Relaxed structures from a DFT study of Lu on Hf's site next to W on Hf's site in HfO2 (P21/c)

They can include metastable forms, forms that only their symmetry keeps from distorting, and reference structures, such as a clean host or a free molecule. Many lattices were held, and may come from another functional. Learned potentials proposed many of the starting structures, and made any amorphous part.

A supercell with the defect (46 Hf, 1 Lu, 96 O and 1 W atoms, charge -1, net moment 2 μB), relaxed in HSE06:
144
Lattice="-4.2489 10.3633 -5.2169 4.2489 10.3633 5.2169 11.0918 -5.1816 -5.2374" pbc="T T T"
Lu 7.741 5.36 -8.922
O 6.13 6.552 -7.89
O 6.58 3.783 -7.701
O 6.671 9.038 -7.733
O 8.479 0.866 -7.046
O 3.351 6.039 -7.029
O 8.481 11.243 -7.046
O 8.571 6.057 -6.931
Hf 5.087 4.967 -6.756
Hf 5.094 10.137 -6.764
Hf 7.315 2.38 -6.32
Hf 7.324 7.53 -6.313
Hf 2.195 7.552 -6.309
O 9.012 -1.708 -6.028
O 3.903 3.461 -6.024
O 9.02 3.466 -6.033
O 3.913 8.635 -6.035
O -1.224 8.667 -5.99
O 9.02 8.662 -6.027
O 10.809 -3.887 -5.403
O 10.853 1.268 -5.357
O 10.849 11.597 -5.354
O 5.744 1.257 -5.344
O 0.635 6.426 -5.34
O 5.737 6.428 -5.32
O 10.844 6.443 -5.331
O 0.63 11.616 -5.332
O 5.733 11.616 -5.349
O 6.214 3.926 -5.104
O 1.108 9.101 -5.113
O 6.219 9.105 -5.123
O 8.051 1.722 -4.425
O 2.934 6.906 -4.42
O 8.026 6.928 -4.397
O 2.932 12.087 -4.424
O 8.038 12.078 -4.441
O -2.154 12.157 -4.449
Hf 9.754 2.827 -4.175
Hf 4.659 7.987 -4.15
Hf 9.763 7.983 -4.152
Hf 9.753 13.164 -4.158
Hf 9.784 -2.391 -4.145
Hf 4.656 2.807 -4.147
Hf -0.445 7.975 -4.127
Hf -0.471 13.176 -4.148
Hf 4.649 13.166 -4.149
Hf 6.882 0.215 -3.702
Hf 11.983 0.225 -3.713
Hf 1.765 5.392 -3.695
Hf 6.869 5.4 -3.701
Hf 11.975 5.407 -3.718
Hf 1.756 10.573 -3.688
Hf 6.876 10.574 -3.71
Hf 11.985 10.574 -3.715
Hf 6.871 15.761 -3.704
O 8.596 -0.876 -3.424
O 3.485 4.317 -3.424
O 8.581 4.314 -3.417
O 3.49 9.5 -3.43
O 8.592 9.497 -3.421
O 3.478 14.675 -3.421
O 8.58 14.678 -3.432
O -1.533 9.441 -3.303
O 10.419 11.669 -2.752
O 5.31 1.332 -2.731
O 10.416 1.34 -2.746
O 0.197 6.513 -2.724
O 5.308 6.523 -2.723
O 10.41 6.513 -2.734
O 0.179 11.684 -2.704
O 5.314 11.697 -2.74
O 5.303 16.882 -2.733
O 5.784 -1.337 -2.503
O 5.786 3.846 -2.502
O 10.896 3.849 -2.537
O 0.672 3.851 -2.5
O 0.75 9.032 -2.496
O 5.79 9.027 -2.509
O 10.899 9.018 -2.51
O 0.672 14.204 -2.495
O 5.781 14.207 -2.507
O 2.506 0.872 -1.817
O 7.616 0.863 -1.817
O 7.61 6.045 -1.804
O 2.505 6.057 -1.815
O 12.719 6.059 -1.837
O 2.52 11.247 -1.824
O 7.618 11.234 -1.823
O 2.506 16.418 -1.813
Hf 4.217 -0.219 -1.528
Hf -0.897 4.962 -1.522
Hf 4.227 4.971 -1.533
Hf 9.331 4.967 -1.543
W -0.861 10.143 -1.548
Hf 4.224 10.149 -1.542
Hf 9.34 10.15 -1.544
Hf -0.897 15.325 -1.528
Hf 4.213 15.322 -1.533
Hf 1.333 2.375 -1.076
Hf 6.442 2.372 -1.09
Hf 11.544 2.375 -1.11
Hf 1.328 7.563 -1.093
Hf 6.442 7.558 -1.088
Hf 11.559 7.557 -1.093
Hf 1.312 12.719 -1.083
Hf 6.445 12.737 -1.094
Hf 1.312 17.926 -1.08
O 3.059 3.48 -0.828
O 8.16 3.455 -0.817
O 13.227 3.479 -0.824
O 3.058 8.644 -0.81
O 8.159 8.644 -0.812
O 3.038 13.824 -0.805
O 4.874 6.442 -0.114
O 9.986 6.438 -0.126
O 4.879 11.618 -0.131
O 0.187 19.402 0.049
O 0.237 3.941 0.112
O 5.364 3.932 0.103
O 10.459 3.927 0.093
O 0.227 9.139 0.061
O 5.361 9.11 0.102
O 10.464 9.109 0.103
O 0.246 14.277 0.117
O 5.353 14.282 0.107
O 2.061 6.923 0.801
O 7.183 6.903 0.796
O 12.293 6.903 0.792
O 2.074 12.076 0.793
O 7.188 12.078 0.789
O 2.069 17.26 0.798
Hf 3.787 7.996 1.077
Hf 8.901 7.989 1.073
Hf 3.788 13.168 1.076
Hf 6.006 5.399 1.524
Hf 6.007 10.58 1.518
O 2.626 4.342 1.795
O 2.604 9.496 1.799
O 7.723 9.483 1.81
O 2.612 14.665 1.81
O 4.444 6.523 2.493
O 4.45 11.695 2.473
O 4.922 9.034 2.701
Hf 3.348 10.148 3.689
